We ran PBEsol on interstitial Mo in cubic BAs in F-43m (neutral) (remark: from a small supercell, whose images affect the defect strongly; the force constants are rough) and found that its on-site IFC of Mo (isotropic) is 27.0 eV/Å².